cubic Laves phase LaMg2; PBEsol; electronic density of states near the Fermi level (within about 0.2 eV) 0.913 states/eV per atom
manganese telluride [No. 194], under an applied pressure of 2 GPa; SCAN (remark: doubtful); electronic density of states near the Fermi level (within about 0.2 eV) 0.098 states/eV per atom
δ-WN [P-6m2], -0.75% biaxial strain in the (0001) plane; PW91; electronic density of states near the Fermi level (within about 0.2 eV) 0.502 states/eV per atom; average band velocity magnitude at E_F 7.215 10⁵ m/s
SnVS2Se2 [No. 187]; optB88-vdW; electronic density of states near the Fermi level (within about 0.2 eV) 0.593 states/eV per atom
Zr3CN2 [No. 164]; revTPSS; electronic density of states near the Fermi level (within about 0.2 eV) 0.293 states/eV per atom
MnCoSn2O6 [R3], +3% biaxial strain in the (0001) plane, other dimensions held; PBE (remark: not the ground state; doubtful); electronic density of states near the Fermi level (within about 0.2 eV) 0.110 states/eV per atom; spin polarization near E_F 35.32 %; strain energy 24.61 meV per atom
PtZnAl2 [No. 164]; PBEsol; electronic density of states near the Fermi level (within about 0.2 eV) 0.449 states/eV per atom; average band velocity magnitude at E_F 8.315 10⁵ m/s
BaZn2Sn2 [No. 129], +2% biaxial strain parallel to (001); PBEsol (remark: doubtful); electronic density of states near the Fermi level (within about 0.2 eV) 0.332 states/eV per atom
Pb2CrWTe6, two-dimensional crystal; r²SCAN (remark: doubtful); electronic density of states near the Fermi level (within about 0.2 eV) 0.457 states/eV per atom; spin polarization near E_F 22.49 %
GaAlNAs [No. 160]; LDA; electronic density of states near the Fermi level (within about 0.2 eV) 0.133 states/eV per atom
ordered Mg0.25Hg0.75Se0.25Te0.75 [No. 123]; PBEsol; electronic density of states near the Fermi level (within about 0.2 eV) 0.452 states/eV per atom
HfMoN2 [No. 187]; PBE; electronic density of states near the Fermi level (within about 0.2 eV) 0.279 states/eV per atom; average band velocity magnitude at E_F 2.341 10⁵ m/s
RhCo [P3m1]; PBEsol; electronic density of states near the Fermi level (within about 0.2 eV) 1.255 states/eV per atom; average band velocity magnitude at E_F 3.029 10⁵ m/s; spin polarization near E_F -9.95 %; largest local magnetic moment (spin contribution) 1.638 μB
Cu2In2SnSb [No. 115], +4.5% biaxial strain parallel to (001); RPBE; electronic density of states near the Fermi level (within about 0.2 eV) 0.369 states/eV per atom
Nb2SSe3 [P3m1]; PBE+D3(BJ); electronic density of states near the Fermi level (within about 0.2 eV) 0.867 states/eV per atom
HfMoSe5 [No. 107], under an applied pressure of 3 GPa; PBEsol; electronic density of states near the Fermi level (within about 0.2 eV) 0.603 states/eV per atom
CaCuP [No. 194], -0.75% biaxial strain parallel to (0001); LAK (remark: doubtful); electronic density of states near the Fermi level (within about 0.2 eV) 0.048 states/eV per atom
cubic niobium carbide; PBE; electronic density of states near the Fermi level (within about 0.2 eV) 0.361 states/eV per atom; average band velocity magnitude at E_F 8.177 10⁵ m/s
α-diplatinum silicide, +1.5% strain along [001], no Poisson relaxation; PBE; electronic density of states near the Fermi level (within about 0.2 eV) 0.251 states/eV per atom; average band velocity magnitude at E_F 10.66 10⁵ m/s; strain energy 2.812 meV per atom; σ_uniaxial (tensile > 0) 3.792 GPa
Pt3PdSi4 [No. 6], +2.25% biaxial strain in (010), no Poisson relaxation; PBE; electronic density of states near the Fermi level (within about 0.2 eV) 0.252 states/eV per atom; strain energy 16.30 meV per atom; avg. in-plane stress (+ = tension) 7.103 GPa
Ge2SbGaTe5 [No. 156], +1.2% biaxial strain parallel to (0001); rev-vdW-DF2 (remark: doubtful: the k-mesh, or the interpolation on it, may be too coarse); electronic density of states near the Fermi level (within about 0.2 eV) 0.266 states/eV per atom
ZrWC2 [No. 25]; revTPSS; electronic density of states near the Fermi level (within about 0.2 eV) 0.777 states/eV per atom; average band velocity magnitude at E_F 2.917 10⁵ m/s
tetragonal lanthanum dicarbide [No. 139]; PBEsol; electronic density of states near the Fermi level (within about 0.2 eV) 0.326 states/eV per atom; average band velocity magnitude at E_F 7.481 10⁵ m/s
antiperovskite Ni3ZnC; LDA; electronic density of states near the Fermi level (within about 0.2 eV) 0.794 states/eV per atom
CrMoN2 [No. 164], -2.25% biaxial strain parallel to (11-20); PBE (remark: doubtful); electronic density of states near the Fermi level (within about 0.2 eV) 0.669 states/eV per atom; average band velocity magnitude at E_F 4.325 10⁵ m/s; strain energy 22.70 meV per atom; avg. in-plane stress (+ = tension) -17.84 GPa
fluorite-type nickel disilicide; WC; electronic density of states near the Fermi level (within about 0.2 eV) 0.304 states/eV per atom; average band velocity magnitude at E_F 6.854 10⁵ m/s
Ir2RhNiAl4 [No. 99]; r²SCAN+rVV10; electronic density of states near the Fermi level (within about 0.2 eV) 0.395 states/eV per atom
Ni3Ga [No. 225]; WC; electronic density of states near the Fermi level (within about 0.2 eV) 0.782 states/eV per atom; average band velocity magnitude at E_F 3.068 10⁵ m/s
MnCoPt3Pd3 [No. 115]; PBE (remark: doubtful); electronic density of states near the Fermi level (within about 0.2 eV) 1.144 states/eV per atom
PtNiGe3 [P3m1]; PBE; electronic density of states near the Fermi level (within about 0.2 eV) 0.483 states/eV per atom
La2MoN2O2 [No. 187], under an applied pressure of 3 GPa; PBEsol; electronic density of states near the Fermi level (within about 0.2 eV) 0.303 states/eV per atom; largest local magnetic moment (spin contribution) 0.777 μB
W5Co2MnNi2 [No. 123]; PBEsol; electronic density of states near the Fermi level (within about 0.2 eV) 1.168 states/eV per atom